[r²SCAN+rVV10] HfB2(0001)/6H SiC(0001)B interface: closest atomic contact across the interface = 2.40 angstrom, potential step due to the interface dipole = -0.12 eV